DFT results

PBEsol predicts that TiHfCN (space group #123) has a heat of formation of -1.4 eV per atom. PBEsol predicts that aluminum arsenide has a heat of formation of -0.4 eV per atom. In experiments on it, the formation enthalpy is -116.3 kJ/mol (cubic, 298 K).